Crystal & Space group & System & Theory & Formation energy [eV] \\
\hline
ordered Mg0.125Zn0.875S0.625Se0.375 & P3m1 & neutral missing Zn atom (VZn) (site 3 of 7), 48-atom supercell, referenced to the pure elements & r2SCAN+rVV10 & 4.48 \\